Simulation summary

Within PET-OMAD-S (machine-learned potential), a neutral In vacancy (site 2 of 5) in In5AlP6 in P1 (24-atom cell, from the pure elements) is found to have an E_form of 4.22 eV.
Within SevenNet-0 (machine-learned potential), a neutral iridium vacancy defect in PdIr₂ in I4/mmm (supercell of 27 atoms, under palladium-rich conditions) is found to have an E_form of 1.63 eV.
A two-dimensional structure of ordered Hf₀.₅Zr₀.₅SeTe in Pm (thickness of 2 layers) was studied in PBE+D3(BJ) (remark: doubtful), where its work function equals 4.90 eV.
Within DFT (LDA), a two-dimensional structure of ZrNCl in R3̄m (1 monolayer) is found to have an E_vac − E_CBM of 5.04 eV.